Computed values

[r2SCAN] Al5P4As (Imm2): distance from Al to its farthest first-shell neighbor = 2.446 Å
[r2SCAN] K2LaAgI6 (P-3m1): theoretical density = 3.979 g/cm^3, average nearest-neighbour interatomic distance = 3.216 Å, a-axis length = 8.468 Å, unit-cell edge length c = 7.302 Å, mean distance between the potassium site and the 12 closest atoms = 4.322 Å
[PBEsol] Ga4P2AsSb (P-4m2): harmonic mean of the directional hole effective masses = 0.109 m_0, VRH shear modulus G = 43.07 GPa, Young's modulus (Voigt–Reuss–Hill average) = 107.4 GPa, C11 = 137.6 GPa, C12 = 24.56 GPa
[HISS] CdY2Ag (P4/mmm), biaxial ε_∥ = +1.2%, (001) plane: frequency of the lowest Γ-point optical mode (negative values denote imaginary frequencies) = 69.02 cm^-1
[SevenNet-0 (machine-learned potential)] KMg2BO3Br2 (R32): VRH shear modulus G = 10.66 GPa, Young's modulus (Voigt–Reuss–Hill average) = 27.65 GPa, C11 = 70.15 GPa, C12 = 24.10 GPa, C13 = 12.07 GPa, C33 = 17.87 GPa
[MS0] Cu2AgSbTe4 (C2/m): computed band-gap energy = 0.0 eV
[LDA] In2GaAl3P6 (P-4m2): computed direct gap E_g,dir = 1.482 eV
[r2SCAN] ordered HgS0.5Te0.5 (I-42d): bulk modulus = 48 GPa
[LDA (VWN)] KNaNb2O6 (R3m) (remark: doubtful: it includes the strain energy of another functional's geometry): mixing energy relative to KNbO3 and NaNbO3 in the R3m structure = 1.781 meV/atom
[r2SCAN] Sc3Ni2Zn (P4/mmm) (remark: doubtful): density of states within about 0.2 eV of the Fermi energy = 0.650 states/eV per atom
[GW (G0W0@r2SCAN)] AgGaSe2 (P-4m2), +2.4% uniaxial strain along [110]: computed band-gap energy = 0.8 eV [experiment: unstrained AgGaSe2 (I-42d): band gap 1.8 eV]
[PET-OMAD-S (machine-learned potential)] WAu5 (Cmmm): VRH shear modulus G = 35.48 GPa, Young's modulus (Voigt–Reuss–Hill average) = 100.2 GPa, Hill-averaged Poisson ratio = 0.412, longitudinal wave speed c_L in a polycrystal = 3.501 km/s, isotropic aggregate V_S = 1.352 km/s, Θ_D (elastic) = 178.7 K
[HSE12s] InGa2Al2P5 (I-4m2), with the lattice vectors of InGa2Al2As5: computed direct gap E_g,dir = 1.867 eV
[PBEsol] KCaBr3 (R-3): formation energy from the elements = -2.1 eV per atom
[PBEsol] CsMg2Cd2P3 (P4mm) (remark: doubtful): ⟨ε_∞⟩ = 8.554, isotropic average of the lattice thermal conductivity tensor at 300 K = 1.449 W/(m·K), 300 K lattice thermal conductivity (LTC) transverse to the c axis = 1.912 W/(m·K), lattice thermal conductivity κ_L along c at 300 K = 0.521 W/(m·K), κ_l,avg (300 K, no isotope scattering) = 1.468 W/(m·K), long-wavelength refractive index n_∞ averaged over polarisation directions = 2.925
[rev-vdW-DF2] W8Al3C (P422) (remark: doubtful: it includes the strain energy of another functional's geometry): mixing energy relative to W2Al and W2C in the I4/mcm structure = 63.77 meV/atom